Calculated properties

1. boron antimonide (BSb), germanium dopant on a boron site (GeB) in a sheet, 1/16 substitution: HSEsol (remark: doubtful: the step to a band edge, which was taken from another method's bands, may not hold here) ionisation energy 5.19 eV